Computed values

Calculations on a WTeS/PtTe2 van der Waals heterostructure with r²SCAN+rVV10 with HSE06 band edges yield a conduction band lineup (top layer measured from the bottom layer) of -0.351 eV.

With r²SCAN, we obtain for trigonal Mg2Zr2N [P-3m1] a formation energy of -0.81 eV/atom.

With r²SCAN+rVV10, we obtain for the interface between Sn(100) and LaScO3(100) (orthorhombic perovskite structure) a metal–substrate distance of 2.11 Å.

Calculations on the a-Al2O3–PtRe interface with r²SCAN with HSE06 band edges (remark: a learned potential made the glass; doubtful) yield a Schottky barrier to the valence band of 3.49 eV.

With r²SCAN+rVV10, we obtain for the TbHg(111) (Pm-3m)/AlN(10-10) (P63mc) interface, lattice match 2 (remark: this method failed a lab check: work of separation) a work of separation W_sep of 2.20 J m⁻².

With r²SCAN+rVV10, we obtain for the Ru(10-10) (P63/mmc)/CuAlO2(01-12) (R-3m) interface (remark: this method failed a lab check: work of separation) a work of separation W_sep of 1.63 J m⁻².

Calculations on monoclinic PbTi3O7 [P21/m] with an optimally tuned hybrid (PBE-based) yield a tuned fraction of short-range exact exchange of 19.1 % and a ⟨r²⟩ − ⟨r⟩² of the Wannier function used for tuning of 2.07 Å².

With HSE06, we obtain for orthorhombic Mg2Zn2InNS4 [Pca21] a theoretical bandgap of 2.45 eV.